First-principles data

corundum-type indium sesquioxide (R-3c), (0001) face, 9.7 Å film
functional: MACE-MPA-0 (machine-learned potential)
γ_surf: 1.1 J/m²

CdPbTe2 (R-3m), (11-20) face, 6.7 Å film
functional: GGA-PBEsol
γ_surf: 0.4 J/m²

AgBaAs (P63/mmc), (11-20) face, 4.6 Å film
functional: GGA-PBEsol
γ_surf: 0.8 J/m²

alpha-tantalum hemicarbide, (10-10) face, 10.7 Å film
functional: LDA
remark: doubtful: it includes the strain energy of another functional's geometry
γ_surf: 4.2 J/m²

VWGe2Si2 (P4/mmm), (110) surface, 6.8 Å film
functional: r²SCAN
γ_surf: 2.1 J/m²

Ta2CN (P3m1), (11-20) face, 4.8 Å film
functional: PET-OMAD-S (machine-learned potential)
γ_surf: 1.8 J/m²

w-indium(III) nitride, (11-20) face, 3.6 Å film
functional: GGA-PBE
γ_surf: 1.1 J/m²

Zn5S3Te2 (C2), (100) face, 8.9 Å film
functional: GGA-PBEsol
γ_surf: 0.7 J/m²